Computed values

Calculations on Sn3Ge3Se3STe2 (Cm) with HSE06 hybrid DFT (remark: doubtful: it includes the strain energy of another functional's geometry) yield an energy of mixing from Sn3Ge3Se4Te2 and Sn3Ge3S4Te2 in the Cm structure of -5.749 meV/atom. With HSE06 hybrid DFT, we obtain for Sn3Ge3SeS3Te2 (Cm) (remark: doubtful: it includes the strain energy of another functional's geometry) an energy of mixing from Sn3Ge3Se4Te2 and Sn3Ge3S4Te2 in the Cm structure of 0.142 meV/atom.